Relaxed structures from a DFT study of these cases:
- bulk polar (Pca21) ZrO2; stress-free
- bulk fcc Al; stress-free
- a shorted capacitor of polar (Pca21) ZrO2 (001) between Al(110) electrodes; 8 cation planes thick, fcc Al strained to fit the film, abrupt single-domain model

They can include metastable forms, forms that only their symmetry keeps from distorting, and reference structures, such as a clean host or a free molecule. Many lattices were held, and may come from another functional. Learned potentials proposed many of the starting structures, and made any amorphous part.

A periodic stack of film and electrode (56 Al, 96 O and 48 Zr atoms), relaxed in r2SCAN+rVV10 with its third lattice vector free:
200
Lattice="5.2694 0 0 0 15.1772 0 -1.8347 -2.3402 32.4988" pbc="T T T"
Zr 5.156 5.177 0.036
O 3.411 6.204 0.632
O 3.407 11.207 0.577
O 0.798 11.804 0.634
O 0.791 6.852 0.683
O 0.795 1.694 0.835
O 3.431 1.078 0.858
O 4.07 3.719 1.091
O 1.464 4.129 1.095
O 4.099 13.843 1.13
O 4.072 8.817 1.24
O 1.436 9.217 1.242
O 1.46 14.253 1.21
Zr 2.803 5.149 2.423
Zr 0.186 12.871 2.443
Zr 2.817 0.076 2.534
Zr 0.156 2.73 2.489
Zr 0.205 7.82 2.519
Zr 2.838 10.228 2.485
O 4.589 6.119 3.161
O 1.964 6.82 3.21
O 4.61 11.177 3.178
O 1.97 11.903 3.179
O 4.558 1.099 3.308
O 1.917 1.74 3.278
O 3.835 3.783 3.697
O 1.218 4.138 3.694
O 3.882 13.858 3.73
O 3.887 8.821 3.755
O 1.263 9.207 3.76
O 1.219 14.234 3.75
Zr 2.497 2.766 5.022
Zr -0.14 5.126 5.001
Zr 2.505 7.836 5.04
Zr -0.134 10.181 5.037
Zr 2.494 12.889 5.029
Zr -0.132 0.064 5.052
O 3.368 6.129 5.729
O 0.718 6.835 5.715
O 3.354 11.172 5.716
O 0.724 11.888 5.726
O 3.36 1.071 5.769
O 0.736 1.763 5.774
O 4.082 3.759 6.27
O 1.44 4.148 6.27
O 4.072 8.813 6.3
O 1.434 9.197 6.302
O 4.068 13.865 6.289
O 1.441 14.252 6.296
Zr 2.819 0.075 7.576
Zr 0.189 2.77 7.568
Zr 2.828 5.127 7.558
Zr 0.189 7.82 7.573
Zr 2.824 10.184 7.571
Zr 0.186 12.882 7.568
O 4.595 1.065 8.279
O 1.955 1.774 8.294
O 4.598 6.119 8.274
O 1.967 6.835 8.261
O 4.6 11.167 8.257
O 1.967 11.895 8.254
O 3.88 3.756 8.83
O 1.248 4.147 8.831
O 3.884 8.808 8.839
O 1.249 9.198 8.844
O 3.88 13.869 8.83
O 1.243 14.256 8.828
Zr -0.141 0.065 10.103
Zr 2.492 2.777 10.116
Zr -0.14 5.121 10.116
Zr 2.493 7.832 10.113
Zr -0.148 10.179 10.11
Zr 2.488 12.884 10.102
O 3.354 1.059 10.806
O 0.717 1.771 10.824
O 3.35 6.12 10.815
O 0.718 6.844 10.801
O 3.337 11.162 10.789
O 0.695 11.906 10.761
O 4.07 3.748 11.377
O 1.434 4.147 11.382
O 4.054 8.807 11.385
O 1.428 9.205 11.399
O 4.058 13.868 11.367
O 1.42 14.258 11.361
Zr 2.816 0.059 12.626
Zr 0.188 7.838 12.639
Zr 0.174 12.864 12.625
Zr 0.186 2.74 12.661
Zr 2.834 5.13 12.657
Zr 2.829 10.207 12.661
O 1.972 11.934 13.249
O 1.982 1.772 13.333
O -0.63 6.1 13.307
O -0.641 11.127 13.286
O -0.7 1.045 13.378
O 1.947 6.843 13.387
O 1.233 -0.919 13.904
O 3.91 3.737 13.912
O 1.284 4.139 13.918
O 3.897 8.786 13.949
O 3.863 13.851 13.92
O 1.236 9.217 13.97
Zr -0.196 -0.051 15.212
Zr 2.485 2.747 15.195
Zr -0.109 5.117 15.162
Zr 2.443 7.927 15.198
Zr -0.212 10.177 15.238
Zr 2.406 12.916 15.18
O 0.761 1.687 15.729
O 3.468 6.227 15.721
O 3.228 11.089 15.656
O 0.647 11.908 15.776
O 3.529 1.2 16.121
O 0.949 6.645 16.128
O 3.952 3.872 16.406
O 1.35 -0.894 16.47
O 1.318 4.021 16.463
O 3.892 13.794 16.479
O 3.938 8.761 16.589
O 1.276 9.163 16.567
Zr -0.205 2.417 17.39
Zr 2.591 5.372 17.373
Zr 2.7 10.352 17.618
Zr 0.12 12.969 17.706
Zr 2.897 0.013 17.937
Zr 0.114 7.864 17.896
O -0.696 11.088 18.15
O -0.848 6.107 18.345
O 1.966 12.146 18.275
O 1.755 6.725 18.635
O 0.491 3.531 19.025
O 3.108 4.036 18.953
Al 0.304 0.254 19.28
Al 2.07 2.626 19.356
Al -0.653 4.797 19.601
Al -0.668 10.154 19.77
Al 1.897 12.979 19.952
Al 1.884 9.542 20.197
Al 1.951 6.844 20.39
Al -0.838 13.376 20.479
Al 2.924 0.562 20.893
Al 0.329 0.491 21.898
Al 3.219 11.297 21.95
Al 3.185 5.222 22.035
Al 0.518 5.269 21.953
Al 0.581 11.285 21.98
Al 0.496 8.292 22.114
Al 3.197 8.318 22.192
Al 1.849 2.795 22.267
Al -0.78 2.846 22.418
Al 1.903 -1.532 22.816
Al -0.75 -1.579 23.129
Al 3.219 0.811 23.78
Al -0.779 6.613 23.947
Al 1.858 6.698 23.932
Al 1.869 9.782 24.042
Al -0.758 9.811 24.073
Al 0.582 1.4 24.495
Al 0.566 4.165 24.538
Al 3.199 3.909 24.615
Al 0.601 12.127 24.887
Al 3.207 12.134 24.962
Al -0.714 -0.677 25.818
Al 1.913 -0.693 25.759
Al 0.559 8.113 25.928
Al 3.194 8.106 25.944
Al -0.729 5.645 26.521
Al 1.914 5.655 26.547
Al -0.722 2.67 26.735
Al 1.895 2.696 26.715
Al -0.734 10.445 26.77
Al 1.9 10.438 26.778
Al 0.582 12.78 27.667
Al 3.198 0.609 27.812
Al 3.214 12.866 27.794
Al 0.572 0.505 28.079
Al 0.64 4.304 28.609
Al 3.265 4.308 28.611
Al 3.222 8.834 28.66
Al 0.584 8.857 28.685
Al -0.693 6.582 29.428
Al 1.947 6.572 29.418
Al 1.895 11.002 29.48
Al -0.769 11.079 29.51
Al 2.001 2.249 29.892
Al -0.583 2.41 30.047
Al 1.181 -1.68 30.114
Al -1.452 -0.021 30.201
O -0.236 -1.075 31.02
O 2.418 -0.744 31.05
O 1.725 11.966 31.082
O 1.97 6.599 31.21
O -0.671 6.695 31.219
O -0.909 11.469 31.245
Zr 3.338 -2.276 32.388
Zr 0.68 0.312 32.477
Zr 0.678 5.604 32.463
Zr 3.313 7.732 32.461
Zr 0.636 10.595 32.459

A periodic stack of film and electrode (56 Al, 96 O and 48 Zr atoms), relaxed in r2SCAN+rVV10 with its third lattice vector free:
200
Lattice="5.2694 0 0 0 15.1772 0 -1.8062 -2.4873 32.4883" pbc="T T T"
Zr 5.134 5.124 0.096
O 3.441 11.117 0.59
O 0.784 11.772 0.555
O 3.398 6.162 0.686
O 0.787 6.824 0.669
O 3.451 1.048 0.823
O 0.784 1.706 0.886
O 4.044 3.664 1.132
O 1.447 4.103 1.13
O 1.468 14.201 1.071
O 4.093 8.766 1.238
O 1.458 9.184 1.233
O 4.109 13.812 1.185
Zr 0.197 12.807 2.416
Zr 2.816 0.018 2.502
Zr 0.162 2.71 2.545
Zr 2.813 5.098 2.457
Zr 0.222 7.768 2.517
Zr 2.868 10.149 2.502
O 2.001 11.857 3.127
O 4.613 6.063 3.17
O 1.978 6.783 3.218
O 4.634 11.127 3.176
O 4.551 1.041 3.284
O 1.928 1.689 3.286
O 3.853 3.735 3.734
O 1.241 4.101 3.73
O 3.881 13.819 3.732
O 1.221 14.184 3.689
O 3.914 8.76 3.765
O 1.286 9.164 3.762
Zr -0.129 0.011 5.032
Zr 2.502 2.71 5.043
Zr -0.131 5.083 5.032
Zr -0.118 10.128 5.045
Zr 2.509 12.835 5.007
Zr 2.515 7.788 5.054
O 3.373 6.079 5.735
O 0.729 6.795 5.726
O 3.361 11.119 5.699
O 0.734 11.843 5.703
O 3.375 1.016 5.764
O 0.732 1.72 5.76
O 4.085 3.71 6.29
O 1.445 4.1 6.288
O 4.08 8.764 6.308
O 1.442 9.155 6.308
O 4.079 13.811 6.279
O 1.453 14.206 6.263
Zr 2.831 0.02 7.569
Zr 0.197 2.718 7.578
Zr 2.835 5.076 7.576
Zr 0.2 7.775 7.589
Zr 2.837 10.136 7.577
Zr 0.2 12.835 7.557
O 4.616 11.118 8.246
O 1.981 11.851 8.241
O 4.606 1.008 8.269
O 1.971 1.729 8.277
O 4.612 6.067 8.272
O 1.98 6.794 8.264
O 3.893 3.705 8.839
O 1.26 4.099 8.838
O 3.898 8.761 8.846
O 3.894 13.814 8.822
O 1.256 14.21 8.813
O 1.265 9.157 8.851
Zr -0.134 0.014 10.101
Zr 2.5 2.726 10.12
Zr -0.13 5.072 10.126
Zr 2.502 7.786 10.125
Zr -0.138 10.131 10.117
Zr 2.498 12.837 10.099
O 3.357 1 10.786
O 0.719 1.729 10.803
O 3.355 6.069 10.807
O 0.724 6.804 10.799
O 3.348 11.115 10.787
O 0.707 11.858 10.757
O 4.073 3.698 11.377
O 1.439 4.101 11.381
O 4.062 8.76 11.392
O 1.433 9.163 11.407
O 4.064 13.813 11.361
O 1.428 14.21 11.352
Zr 2.827 0.01 12.624
Zr 0.185 12.818 12.625
Zr 0.192 2.689 12.66
Zr 2.839 5.083 12.658
Zr 0.199 7.793 12.65
Zr 2.842 10.158 12.669
O -0.681 0.98 13.341
O 1.998 1.731 13.309
O -0.622 6.053 13.295
O -0.636 11.087 13.3
O 1.978 11.878 13.258
O 1.961 6.807 13.378
O 1.249 -0.97 13.896
O 3.918 3.688 13.905
O 1.292 4.097 13.909
O 3.877 13.798 13.917
O 3.909 8.743 13.96
O 1.249 9.177 13.986
Zr -0.182 -0.105 15.207
Zr 2.486 2.702 15.19
Zr -0.103 5.074 15.156
Zr 2.447 7.891 15.214
Zr 2.424 12.868 15.186
Zr -0.201 10.131 15.256
O 0.748 1.657 15.687
O 3.473 6.189 15.715
O 3.253 11.054 15.701
O 0.672 11.85 15.808
O 3.527 1.132 16.058
O 0.946 6.617 16.099
O 3.95 3.83 16.392
O 1.32 3.994 16.448
O 1.368 -0.945 16.46
O 3.912 13.733 16.478
O 3.95 8.728 16.601
O 1.289 9.13 16.605
Zr -0.212 2.367 17.366
Zr 2.597 5.33 17.363
Zr 2.72 10.313 17.669
Zr 0.14 12.917 17.719
Zr 2.925 -0.014 17.914
Zr 0.103 7.822 17.903
O -0.699 11.075 18.242
O -0.811 6.046 18.318
O 1.965 12.095 18.349
O 1.805 6.741 18.591
O 3.12 4.001 18.939
O 0.515 3.469 18.993
Al 0.35 0.209 19.2
Al 2.103 2.558 19.274
Al -0.621 4.734 19.567
Al -0.674 10.064 19.829
Al 1.909 13.027 19.985
Al 1.885 9.576 20.306
Al 1.959 6.875 20.352
Al -0.836 13.441 20.522
Al 2.955 0.59 20.901
Al 0.354 0.502 21.759
Al 0.55 5.234 21.896
Al 3.211 5.209 21.947
Al 0.579 11.384 21.987
Al 3.222 11.398 21.969
Al 0.517 8.222 22.159
Al 3.226 8.243 22.223
Al -0.824 2.774 22.34
Al 1.829 2.774 22.262
Al 1.915 -1.366 22.929
Al -0.749 -1.403 23.208
Al -0.751 6.496 23.921
Al 1.885 6.556 23.926
Al 1.888 9.788 23.986
Al 3.172 0.982 24.084
Al -0.74 9.787 24.061
Al 0.547 1.158 24.348
Al 3.167 3.999 24.498
Al 0.538 4.073 24.453
Al 0.599 12.096 24.862
Al 3.219 12.109 24.922
Al 1.899 -0.764 25.848
Al 0.576 7.995 25.828
Al -0.747 -0.712 25.928
Al 3.222 7.976 25.879
Al -0.733 2.538 26.43
Al 1.89 2.53 26.403
Al -0.758 5.498 26.508
Al 1.884 5.476 26.574
Al 1.935 10.286 26.705
Al -0.708 10.301 26.8
Al 0.557 12.586 27.681
Al 3.19 12.582 27.727
Al 3.232 0.755 27.91
Al 0.64 0.516 28.044
Al 3.237 3.866 28.518
Al 0.704 8.503 28.515
Al 0.612 3.893 28.617
Al 3.338 8.497 28.575
O 0.509 -1.145 28.909
Al -0.63 6.228 29.394
Al 2.01 6.21 29.391
Al 2.041 10.654 29.526
Al -0.602 10.643 29.63
Al -1.231 -0.802 29.877
Al -0.69 1.875 30.103
Al 1.903 2.025 30.101
Al 1.225 -2.12 30.267
O 2.544 -1.097 30.912
O -0.204 -1.578 31.211
O 2.031 6.359 31.185
O -0.613 6.458 31.183
O 1.921 11.606 31.167
Zr 3.375 7.503 32.409
Zr 3.342 -2.369 32.476
Zr 0.666 0.168 32.454
Zr 0.729 5.4 32.456
Zr 0.729 10.296 32.452
